Computed values

rhombohedral ordered Mg0.5Cd0.5Te (space group R3m) by PBE => bulk modulus K 35 GPa
Ba4Bi2O (space group I4/mmm) by PET-OMat-S+D3(BJ) (machine-learned potential) => bulk modulus K 34 GPa
rhombohedral V2Ti2HfN5 (space group R-3m) by PET-OMat-S (machine-learned potential) => bulk modulus K 247 GPa
wurtzite cadmium telluride (space group P63mc) by PET-OMAD-S (machine-learned potential) => bulk modulus K 40 GPa; vs observed: CdTe (zincblende, F-43m): bulk modulus = 44.5 GPa
L12 LuAl3 (space group Pm-3m), on the lattice of LuGa3 by r2SCAN => bulk modulus K 87 GPa
copper by PBE => bulk modulus K 152 GPa; vs observed: bulk modulus = 140 GPa (cold-drawn)
gold by RPBE => bulk modulus K 122 GPa; vs observed: bulk modulus = 172 GPa
trigonal sulfur (space group P3121) by PBE => bulk modulus K 15 GPa; vs observed: S (orthorhombic, Fddd): bulk modulus = 7.7 GPa